Computed values

crystal & symmetry & case & theory & calculated band-gap energy [eV] \\
\hline
InGaSSe & Pmn21 & - & WC & 1.09 \\
Rb2LiBi & No. 63 & - & HLE16 & 1.17 \\
AlB2P2As & No. 119 & (100) biaxial strain, ε = +1.5% & revM11 & 5.64 \\
Sr2ZnPbTe4 & No. 10 & - & evGW@r2SCAN & 1.55 \\
LaInS2 & No. 166 & - & HSE06 & 2.17 \\
La2SeF2Cl2 & No. 166 & -1.2% axial strain in the [1-100] direction & TASK & 3.80 \\
In2Al2NAs3 & No. 38 & - & HSE06 & 0.00 \\
Sb3Se2 & No. 139 & - & r2SCAN+rVV10 & 0.00 \\